DFT results

Formula & Symmetry & Case & Theory & Remark & Total energy with respect to the P-6m2 configuration with 30% unlike-atom pairs [meV per atom] \\
\hline
NbSTe & P-6m2, no. 187 & P-6m2 chemical order, 5% hetero-pairs & PBE+D3(BJ) & - & 4.763 \\
ordered GaTe0.5Se0.5 & P3m1, no. 156 & - & PET-OMat-S (machine-learned potential) & doubtful: it includes the strain energy of another functional's geometry & 0.216 \\
NbSSe & P-6m2, no. 187 & P-6m2 chemical order, 5% hetero-pairs & PBE+D3(BJ) & - & -2.047 \\
MoSSe & P-6m2 & P-6m2 order with 5% unlike pairs & LDA (VWN) & doubtful: it includes the strain energy of another functional's geometry & -0.927 \\